DFT results

formula; symmetry; case; method; remark; formation energy from the elements [eV per atom]; measured
In2TeSe; P63mc; sheet, 1 layer; SevenNet-l3i5+D3(BJ) (machine-learned potential); -; -0.3; -
HfSSe; P3m1; nanosheet, 1 layer; PET-OMat-S (machine-learned potential); doubtful: it includes the strain energy of another functional's geometry; -1.5; -
zinc thiogallate; I-42m; -; MACE-MPA-0 (machine-learned potential); -; -0.7; -
MoS3TeW; Pmn21; -; PBE+D3(BJ); -; -0.8; -
AlGa4P8Sc3; Fmm2; -; GGA-PBE; doubtful: it includes the strain energy of another functional's geometry; -0.6; -
NbO8Ti2W; Immm; -; r²SCAN; doubtful: it includes the strain energy of another functional's geometry; -2.8; -
Ga2NbV5; P-4m2; -; SevenNet-0 (machine-learned potential); -; -0.2; -
Sn4SeS3Te4; -; sheet; MACE-MPA-0 (machine-learned potential); -; -0.2; -
Co3Fe8Mn4Ni; I4mm; -; GGA-PBEsol; -; 0.0; -
BiGeSbTe4; R3m; -; rev-vdW-DF2; -; -0.2; -
4H-tin disulfide; -; -; PET-MAD-S 1.6+D3(BJ) (machine-learned potential); -; -0.6; SnS2 (P-3m1): formation enthalpy -153.5 kJ/mol (298 K)
B1 rubidium chloride; -; -; vdW-DF-cx; doubtful: it includes the strain energy of another functional's geometry; -2.3; formation enthalpy -435.4 kJ/mol (B1, 298.15 K)
LaScBiAlO6; R3; -; AM05; -; -2.7; -
AuGaS2; R3m; -; PBE+D3(BJ); -; -0.3; -
Hf2Ti2AlN3; P63/mmc; -; SCAN; doubtful: it includes the strain energy of another functional's geometry; -1.6; -
BiInMnTe4; R3m; -; LDA; doubtful: it includes the strain energy of another functional's geometry; -0.1; -
Fe6SSe5; Pm; nanosheet, 1 layer; rev-vdW-DF2; doubtful; -0.3; -
lithium hafnate; C2/c; -; MACE-MPA-0 (machine-learned potential); -; -3.0; formation enthalpy -1774 kJ/mol (monoclinic, 298 K)
Cu2O2Sr; I41/amd; -; GGA-PBE; -; -1.4; -
CNTi2; Pmmn; -; GGA-PBE; doubtful: it includes the strain energy of another functional's geometry; -1.3; -
MoO8Pb2W; I-4; -; GGA-PBE; -; -1.9; -
Hf2S8SnZr; C2/m; -; GGA-PBE; -; -1.2; -
Al3GePd4; R3; -; r²SCAN; doubtful: it includes the strain energy of another functional's geometry; -0.8; -
CdAs2; I4122; -; GGA-PBEsol; -; 0.0; formation enthalpy -17.5 kJ/mol (tetragonal, 298 K)
AlB3N3P; Cm; -; GGA-PBE; doubtful: it includes the strain energy of another functional's geometry; -0.6; -
Al3Ga2Sb5; Imm2; -; PET-OMat-S (machine-learned potential); -; -0.1; -
cesium lead chloride; Pnma; -; PET-OMAD-S+D3(BJ) (machine-learned potential); -; -1.6; -
Bi8K3Rb; P-4m2; -; r²SCAN+D3(BJ); doubtful: it includes the strain energy of another functional's geometry; -0.4; -
Al2AsGa3P4; Imm2; -; SevenNet-l3i5 (machine-learned potential); -; -0.5; -
AlPt; P4/mmm; -; LDA; doubtful: it includes the strain energy of another functional's geometry; -0.9; AlPt (P213): formation enthalpy -47.95 kcal/mol (298 K)
Ag6LiInS4; I222; -; PET-OMat-S (machine-learned potential); doubtful: it relaxed to a cell whose proportions differ from the given one's by over 8%; -0.3; -
Ga3AlSb2As2; Pm; -; r²SCAN; doubtful: it includes the strain energy of another functional's geometry; -0.4; -